{"compound": "tungsten digermanide", "space_group": "I4/mmm", "system": "V_Ge⁰ center, Ge-rich", "method": "r²SCAN", "unrelaxed defect formation energy [eV]": 1.93, "variation of the total magnetic moment [μ_B]": 0.0}